Simulation summary

| Formula | Symmetry | Functional | Result |
|---|---|---|---|
| Bi1 O6 Ra1 Sb1 | #5 | r²SCAN | density 6.954 g/cm³; mean distance to the nearest neighbour 2.105 Å; mean distance from Bi to its 6 nearest neighbours 2.117 Å; mean distance from Sb to its 6 nearest neighbours 2.005 Å |
| ZrSiS4 | P2/m | r2SCAN+D3(BJ) | density 3.334 g/cm³; mean distance to the nearest neighbour 2.384 Å; mean distance from Si to its 6 nearest neighbours 2.353 Å; mean distance from Zr to its 6 nearest neighbours 2.544 Å |